Computed values

compound & symmetry & case & functional & remark & result \\
\hline
Sc$_{2}$S$_{2}$Se & Immm, orthorhombic & (100) facet, 14.9 Å film & LDA & doubtful: it includes the strain energy of another functional's geometry & surface energy σ 1.13 J/m² \\
Pt$_{12}$Pd$_{3}$Ga & P4/mmm, tetragonal & - & TM & - & DOS near E$_{F}$ (about ±0.4 eV) 1.257 states/eV per atom \\
La$_{2}$CoRh$_{3}$Pt$_{6}$ & C2/m, monoclinic & - & r2SCAN & not the ground state & E$_{f}$ -0.65 eV atom⁻¹ \\
Nb$_{2}$MoRu & P4/mmm, tetragonal & neutral antisite Mo on the Ru sublattice, 32-atom cell & vdW-DF3-opt1 & - & DOS near E$_{F}$ (about ±0.4 eV) 0.551 states/eV per atom \\
VPt$_{4}$ & I4/m, tetragonal & (101) facet, 9.8 Å film & WC & doubtful: it includes the strain energy of another functional's geometry & surface energy σ 2.76 J/m² \\
CsGaC2O6 & P-1 & - & r2SCAN & - & calculated energy gap 4.51 eV \\
SnGaF$_{5}$ & C2/c, monoclinic & - & PBEsol & - & a-axis lattice constant 8.404 angstrom; lattice constant b 6.906 angstrom; length of lattice vector c 7.564 angstrom \\
titanium disilicide & P3$_{2}$12, trigonal & substitutional Pb on the Ti site, 1 in 9 & BEEF-vdW & doubtful: it includes the strain energy of another functional's geometry & energy of substitution 5.23 eV \\
PdCu$_{3}$Ga$_{3}$ & P6$_{3}$/m, hexagonal & (0001) facet, 6.3 Å film & PBEsol & - & DOS near E$_{F}$ (about ±0.2 eV) 0.471 states/eV per atom \\
magnesium silicide & P$\bar{6}$2m, hexagonal & neutral Si self-interstitial, 54-atom cell, Mg-rich & MS2 & doubtful: it includes the strain energy of another functional's geometry & ΔE$_{f}$ -0.58 eV \\
D019 Ti$_{3}$Sn & - & - & r2SCAN & - & mean atomic volume 17.9 Å³/atom \\
strontium trisulfide & Aea2, orthorhombic & (100) facet, 10.1 Å film & HISS & - & calculated direct band gap 2.577 eV \\
Nb$_{2}$IrPd & - & (110) film, about 8 Å thick, with Ti for the outermost Nb & vdW-DF2 & - & DOS near E$_{F}$ (about ±0.2 eV) 0.827 states/eV per atom \\
CrPt$_{4}$PdP & P4/mmm, tetragonal & neutral Pd vacancy, 28-atom cell & r2SCAN & - & DOS near E$_{F}$ (about ±0.4 eV) 0.631 states/eV per atom; spin polarization ratio near the Fermi energy 63.94 %; M$_{tot}$ per cell 13.7 μ_B; maximum spin magnetic moment on a single atom 3.393 μ_B \\
ScBi$_{3}$O$_{6}$ & P2$_{1}$/c, monoclinic & neutral Sc vacancy, 40-atom cell & HSE06 & doubtful & calculated largest E$_{g}$ near the Fermi energy 1.032 eV \\
Li$_{2}$CuRhO$_{4}$ & P2/m, monoclinic & - & r2SCAN & - & a-axis lattice constant 5.329 angstrom; lattice constant b 2.808 angstrom; length of lattice vector c 5.593 angstrom \\
TaNbW$_{6}$ & P4/mmm, tetragonal & - & HSE12s & - & DOS near E$_{F}$ (about ±0.4 eV) 0.344 states/eV per atom \\
LaPtPdIn & P6$_{3}$mc, hexagonal & (10$\bar{1}$0) facet, 4.0 Å film & r2SCAN & - & surface energy σ 1.34 J/m² \\
HfNbAg & P4/nmm, tetragonal & - & PET-OMat-S (machine-learned potential) & - & Voigt–Reuss–Hill shear modulus 46.72 GPa; modulus of elasticity (Hill average) 124.5 GPa; C11 171.7 GPa; C12 103.9 GPa; C13 96.37 GPa; C33 179.8 GPa \\
MgCo$_{6}$Zn$_{6}$ & C2/m, monoclinic & substitutional Au on the Co site (site 1 of 2), 1 in 12 & r2SCAN & - & DOS near E$_{F}$ (about ±0.4 eV) 0.484 states/eV per atom; spin polarization ratio near the Fermi energy -32.59 %; M$_{tot}$ per cell 15.26 μ_B; maximum spin magnetic moment on a single atom 1.637 μ_B \\
strontium telluride & P6$_{3}$/mmc, hexagonal & (10$\bar{1}$0) facet, 11.9 Å film & HSE06 & - & mean NN distance 3.287 angstrom; film thickness (nucleus to nucleus) 10.38 angstrom; shortest interatomic distance 3.241 angstrom \\
Ti4CO5 & C2/m & (100) surface, 6.1 Å film & PBEsol+DMFT & - & largest screened d-shell local moment in the paramagnetic phase 0.082 μ_B; max. d-shell μ$_{inst}$ 1.377 μ_B; ratio of the quasiparticle effective mass to the band mass 1.175 \\
Ga$_{4}$SnSb$_{2}$Se & I$\bar{4}$2m, tetragonal & substitutional Bi on the Sb site, 1 in 10 & HSE06 & - & a-axis lattice constant 6.078 angstrom; length of lattice vector c 12.19 angstrom; mean dopant-site bond length (CN = 4) 2.711 angstrom; relative variation of the volume per atom 0.509 % \\
Mo$_{2}$SSe$_{2}$Te & P$\bar{6}$m2, hexagonal & substitutional P on the S site, 25% P & r²SCAN+D3(BJ) & - & calculated energy of the lowest unoccupied state relative to the highest occupied state 0.000 eV \\
Au$_{3}$Cu & Pm$\bar{3}$m, cubic & - & HISS & - & DOS near E$_{F}$ (about ±0.4 eV) 0.226 states/eV per atom \\
Fe6Ga2Al & C2/m & - & PBEsol & - & mean atomic volume 12.0 Å³/atom \\
4H-zinc sulfide & - & substitutional I on the S site (site 2 of 2), 1 in 16 & HSE06 & - & calculated energy of the lowest unoccupied state relative to the highest occupied state 0.000 eV \\
Zr$_{2}$TiS$_{3}$Se$_{3}$ & - & sheet & TM & - & IP 5.81 eV \\
Sc$_{5}$Ru$_{4}$Rh & P4/mmm, tetragonal & substitutional Nb on the Sc site (site 2 of 3), 1 in 20 & SevenNet-0 (machine-learned potential) & - & energy of substitution -0.19 eV \\
Sc7Co2Se2 & Imm2 & - & HSE06 & - & DOS near E$_{F}$ (about ±0.4 eV) 0.481 states/eV per atom \\
Sc$_{4}$Pd$_{2}$NiZn & R$\bar{3}$m, rhombohedral & - & HSE03 & - & DOS near E$_{F}$ (about ±0.2 eV) 0.625 states/eV per atom \\
Hf5ZrN5 & C2/m & neutral N vacancy (site 1 of 3), 33-atom cell & r²SCAN+SOC & - & DOS near E$_{F}$ (about ±0.4 eV) 0.366 states/eV per atom \\